First-principles data

[r2SCAN + SOC + a Boltzmann size-effect model] Ca₂Pd₃Ge (space group R-3m), Fuchs–Sondheimer p = 0, no grain-boundary scattering, averaged over orientations (remark: not checked against measurements; its bulk resistivity comes from a calculation that missed its lab check): thin-film resistivity at 295 K and 5 nm thickness = 37.0 μΩ cm, thin-film resistivity at 295 K and 10 nm thickness = 26.5 μΩ cm, thin-film resistivity at 295 K and 20 nm thickness = 20.7 μΩ cm, thin-film resistivity at 295 K and 50 nm thickness = 17.1 μΩ cm
[r2SCAN + a Boltzmann size-effect model] SrPd5 (space group P6/mmm), (0001) top surface, current in that plane and perpendicular to [11-20], single crystal with fully diffuse surfaces (remark: not checked against measurements; its bulk resistivity comes from a calculation that missed its lab check): thin-film resistivity at 295 K and 5 nm thickness = 28.0 μΩ cm, thin-film resistivity at 295 K and 10 nm thickness = 25.2 μΩ cm, thin-film resistivity at 295 K and 20 nm thickness = 23.6 μΩ cm